Calculated properties

We ran GGA-PBE on Sn3SSe2 (P-3m1) and found that its volume per atom is 26.7 Å3/atom.
When Ti3V3GeSi2 (P-6) is calculated with SevenNet-0 (machine-learned potential), the polycrystalline shear modulus in the Voigt-Reuss-Hill approximation is 51.69 GPa, the Hill-averaged Young's modulus is 140.1 GPa, the stiffness matrix element C11 is 246.1 GPa, the stiffness matrix element C12 is 140.5 GPa, the stiffness matrix element C13 is 132.7 GPa and the stiffness matrix element C33 is 174.8 GPa.
We ran r²SCAN on MoSiC2 (P63mc) and found that its volume per atom is 11.6 Å3/atom.
We ran LDA on O3-NaCoO2 (R-3m) and found that its stiffness matrix element C33 is 244.3 GPa, its stiffness matrix element C44 is 86.38 GPa, its VRH Poisson's ratio is 0.249, its longitudinal sound speed in the polycrystalline material is 7.562 km s⁻¹, its aggregate shear-wave velocity V_S is 4.371 km s⁻¹ and its Debye temperature from elastic constants is 697.6 K.